At the PBEsol ΔSCF on r2SCAN+rVV10 geometries level, a C atom (in C7H11HfN; bonded to 3 H and N; one of 2 alike) of the adsorbed product of the step O-H* + O-Hf(C5H5)(NMe2)2* → (O)2Hf(C5H5)(NMe2)* + HNMe2 (earlier: HfCp(NMe2)3 binds at O-H and loses NMe2 as HNMe2) on a-HfO2 with OH coverage of 6.7 nm⁻² (adsorption density 0.84 nm⁻²) (remark: its lab check passed, but had no case like this; one small patch, and a learned potential made the glass; the product may have lower forms) shows a binding energy E_b of the carbon 1s level with respect to the vacuum level of the surface without adsorbates (calibrated to one measured line) of 289.71 eV.